* zirconium niobium germanide Zr<sub>2</sub>NbGe<sub>2</sub> [P4/mbm, #127]: r2SCAN net magnetic moment μ 0.00 μB per atom
* Cd<sub>6</sub>ZnS<sub>7</sub>HCl [Pm, #6]: r2SCAN+rVV10 net magnetic moment μ 0.00 μB per atom
* Sc3Cu5 [P-62m]: r2SCAN net magnetic moment μ 0.00 μB per atom
* intermetallic TaNi<sub>2</sub>Ru [Ama2, #40]: r2SCAN net magnetic moment μ 0.00 μB per atom